crystal; case; method; remark; share of the valence band maximum on layer 6 from the bottom [%]; conduction band minimum relative to the vacuum above (at 0.56 of the way from Γ to K) [eV]; share of the conduction band minimum on layer 1 from the bottom [%]; share of the conduction band minimum on layer 2 from the bottom [%]; share of the conduction band minimum on layer 3 from the bottom [%]; share of the conduction band minimum on layer 4 from the bottom [%]
6L WSe₂ with AbA-BcB-CaC-AbA-CaC-AbA stacking; stacking notation starts at the bottom, capitals mark anions; HSE06 on r2SCAN+rVV10 geometries; not checked against measurements; 5; -3.660; 18; 32; 26; 14